CH2CHC(C)O* dissociation to CHCHC(C)O* + H* at the (10-15) surface of ruthenium by rev-vdW-DF2 → TS C···H distance (bond cleavage) 1.67 Å, absolute value of the transition-state imaginary frequency, frozen slab 826 1/cm, net Bader charge on the adsorbate in the activated complex -1.24 e, ZPE correction to the forward barrier -0.16 eV